Calculated properties

Task: estimate the DFT-r2SCAN result for Sr₅Cu₂O₈ (space group I4/mmm, no. 139).
Answer: mean Sr on-site force constant 123 N/m, mean Cu on-site force constant 365 N/m and mean O on-site force constant 150 N/m

Q: What does r²SCAN+rVV10 give for LiBH4·H2O (space group P21/c)?
A: The mean Li on-site force constant is 60 N/m, the mean H on-site force constant is 184 N/m, the mean B on-site force constant is 507 N/m and the mean O on-site force constant is 575 N/m.

Task: estimate the r²SCAN+rVV10 result for inverse perovskite Sr₃SnO.
Answer: mean Sr on-site force constant 76 N/m, mean Sn on-site force constant 60 N/m and mean O on-site force constant 85 N/m

Q: What does DFT-r2SCAN give for CuV₂O₆ (space group P1̄, no. 2)?
A: The mean Cu on-site force constant is 205 N/m, the mean V on-site force constant is 652 N/m and the mean O on-site force constant is 258 N/m.

Task: estimate the DFT-r2SCAN result for Ruddlesden-Popper K₃Zn₂F₇.
Answer: mean K on-site force constant 44 N/m, mean Zn on-site force constant 188 N/m and mean F on-site force constant 82 N/m

Task: estimate the r²SCAN+rVV10 result for Tl₂MnGeTe₄ (space group I4̄2m, no. 121).
Answer: mean Tl on-site force constant 21 N/m, mean Mn on-site force constant 78 N/m, mean Ge on-site force constant 151 N/m and mean Te on-site force constant 80 N/m

Task: estimate the r²SCAN+rVV10 result for KYTe₂ (space group R3̄m, no. 166).
Answer: mean K on-site force constant 32 N/m, mean Y on-site force constant 96 N/m and mean Te on-site force constant 77 N/m

Task: estimate the DFT-r2SCAN result for monoclinic TcO₂.
Answer: mean Tc on-site force constant 454 N/m and mean O on-site force constant 250 N/m

Q: What does r²SCAN+rVV10 give for Rb₂NaRhCl₆ (space group P3̄m1, no. 164)?
A: The mean Rb on-site force constant is 23 N/m, the mean Na on-site force constant is 57 N/m, the mean Rh on-site force constant is 321 N/m and the mean Cl on-site force constant is 81 N/m.

Task: estimate the r²SCAN+rVV10 result for orthorhombic OsF₆.
Answer: mean Os on-site force constant 1072 N/m and mean F on-site force constant 175 N/m

Task: estimate the DFT-r2SCAN result for Fe₃Ge₂ (space group R3̄m, no. 166).
Answer: mean Fe on-site force constant 164 N/m and mean Ge on-site force constant 143 N/m

Task: estimate the DFT-r2SCAN result for CaHf(SO₄)₃ (space group R3c, no. 161).
Answer: mean Ca on-site force constant 154 N/m, mean Hf on-site force constant 400 N/m, mean S on-site force constant 1276 N/m and mean O on-site force constant 382 N/m

Q: What does DFT-r2SCAN give for Ba₄Sb₆O₁₉ (space group I23, no. 197)?
A: The mean Ba on-site force constant is 108 N/m, the mean Sb on-site force constant is 573 N/m and the mean O on-site force constant is 219 N/m.

Q: What does DFT-r2SCAN give for Na₂ZnGeO₄ (space group Pc, no. 7)?
A: The mean Na on-site force constant is 66 N/m, the mean Zn on-site force constant is 184 N/m, the mean Ge on-site force constant is 587 N/m and the mean O on-site force constant is 234 N/m.

Task: estimate the DFT-r2SCAN result for MoSi2-type FeAl2 (space group I4/mmm).
Answer: mean Fe on-site force constant 216 N/m and mean Al on-site force constant 171 N/m

Q: What does r²SCAN+rVV10 give for Bi₂Se₂S (space group R3̄m, no. 166)?
A: The mean Bi on-site force constant is 92 N/m, the mean Se on-site force constant is 82 N/m and the mean S on-site force constant is 59 N/m.

Q: What does DFT-r2SCAN give for YNi₄Si (space group Cmmm, no. 65)?
A: The mean Y on-site force constant is 116 N/m, the mean Ni on-site force constant is 147 N/m and the mean Si on-site force constant is 164 N/m.

Q: What does r²SCAN+U give for Mn₂Sc₂O₇ (space group Fd3̄m, no. 227)?
A: The mean Mn on-site force constant is 478 N/m, the mean Sc on-site force constant is 165 N/m and the mean O on-site force constant is 238 N/m.

Q: What does DFT-r2SCAN give for CsReF8 (space group P4/nmm)?
A: The mean Cs on-site force constant is 30 N/m, the mean Re on-site force constant is 987 N/m and the mean F on-site force constant is 188 N/m.

Q: What does DFT-r2SCAN give for Zr5AgSn3 (space group P63/mcm)?
A: The mean Zr on-site force constant is 129 N/m, the mean Ag on-site force constant is 65 N/m and the mean Sn on-site force constant is 136 N/m.

Task: estimate the r²SCAN+U result for ErFeO₃ orthoferrite.
Answer: mean Er on-site force constant 228 N/m, mean Fe on-site force constant 259 N/m and mean O on-site force constant 186 N/m

Q: What does DFT-r2SCAN give for Dy₃NiGaSe₇ (space group P6₃, no. 173)?
A: The mean Dy on-site force constant is 101 N/m, the mean Ni on-site force constant is 71 N/m, the mean Ga on-site force constant is 173 N/m and the mean Se on-site force constant is 110 N/m.

Task: estimate the DFT-r2SCAN result for BaZnTe2O7 (space group Ama2).
Answer: mean Ba on-site force constant 84 N/m, mean Zn on-site force constant 154 N/m, mean Te on-site force constant 577 N/m and mean O on-site force constant 213 N/m

Task: estimate the DFT-r2SCAN result for Y6MnSn2S14 (space group P3).
Answer: mean Y on-site force constant 114 N/m, mean Mn on-site force constant 80 N/m, mean Sn on-site force constant 244 N/m and mean S on-site force constant 117 N/m

Task: estimate the r²SCAN+rVV10 result for Ba₂Ag₂HfSe₅ (space group C2/m, no. 12).
Answer: mean Ag on-site force constant 46 N/m, mean Ba on-site force constant 76 N/m, mean Hf on-site force constant 117 N/m and mean Se on-site force constant 93 N/m

Q: What does r²SCAN+U give for melilite-type K₂CoV₂O₇?
A: The mean K on-site force constant is 38 N/m, the mean Co on-site force constant is 205 N/m, the mean V on-site force constant is 804 N/m and the mean O on-site force constant is 247 N/m.

Q: What does r²SCAN+U give for Rb₄K₂Fe₂O₅ (space group C2/m, no. 12)?
A: The mean Rb on-site force constant is 38 N/m, the mean K on-site force constant is 53 N/m, the mean Fe on-site force constant is 245 N/m and the mean O on-site force constant is 126 N/m.

Q: What does r²SCAN+U give for VP₂O₇ (space group Fdd2, no. 43)?
A: The mean V on-site force constant is 548 N/m, the mean P on-site force constant is 1053 N/m and the mean O on-site force constant is 397 N/m.

Task: estimate the r²SCAN+U result for Y₂NiPdO₆ (space group P2₁/c, no. 14).
Answer: mean Y on-site force constant 209 N/m, mean Ni on-site force constant 211 N/m, mean Pd on-site force constant 589 N/m and mean O on-site force constant 192 N/m

Task: estimate the DFT-r2SCAN result for CsBeAsO₄ (space group Pna2₁, no. 33).
Answer: mean Cs on-site force constant 42 N/m, mean Be on-site force constant 224 N/m, mean As on-site force constant 834 N/m and mean O on-site force constant 289 N/m

Task: estimate the DFT-r2SCAN result for VSn2 (space group Fddd).
Answer: mean V on-site force constant 137 N/m and mean Sn on-site force constant 89 N/m

Task: estimate the r²SCAN+U result for pyroxene CaNiGe₂O₆.
Answer: mean Ca on-site force constant 123 N/m, mean Ni on-site force constant 188 N/m, mean Ge on-site force constant 580 N/m and mean O on-site force constant 259 N/m